KPdF3 (Pm-3m) / DFT-r2SCAN / largest atomic magnetic moment: 1.21 μ_B / magnetization: 0.00 T / energy gain of the FM state over the most stable alternative spin configuration: -370 meV per magnetic atom
cubic perovskite MoNaO3, wavelength: 1064 / PBEsol bands without spin / Drude plasma energy from the band structure: 5.21 eV / plasma edge from the band structure: 2.14 eV / Re ε(λ = 1064 nm) from the electronic bands: -15.6 / Im ε(λ = 1064 nm) from the electronic bands: 2.1
tetragonal ZnMg3O4 (I4/mmm, tetragonal), density: 18, kelvin: 300, masses: electron 0.34 hole 3.21 / py-sc-fermi / log₁₀(p/cm⁻³) at room temperature: 15.8
tetragonal GaIn3P4 (I-42m, tetragonal) / DFT-r2SCAN / magnetic moment: 0.00 μ_B/atom
white tin (Sn), mu star: 0.09 / DFT-r2SCAN / superconducting temperature by Allen and Dynes's formula in r2SCAN: 5.2 K / logarithmic mean energy of the phonons that couple, in r2SCAN: 8.7 meV; vs observed: superconducting temperature 3.6 K
orthorhombic Zn2MgO3 (Imm2, orthorhombic) / DFT-r2SCAN / magnetic moment: 0.00 μ_B/atom
orthorhombic POCl2F (Cmc2_1, orthorhombic) / r2SCAN+rVV10 / volume per atom: 21.8 Å^3/atom
cubic PdRbF3 (Pm-3m, cubic) / DFT-r2SCAN / largest atomic magnetic moment: 1.22 μ_B / magnetization: 0.00 T / energy gain of the FM state over the most stable alternative spin configuration: -385 meV per magnetic atom
orthorhombic EuH2 (Pnma, orthorhombic) / DFT-r2SCAN / crystallographic density D_x: 6.38 g/cm^3 / E_compound − E_competing phases: -42 meV per atom / cohesive energy per atom: 2.97 eV per atom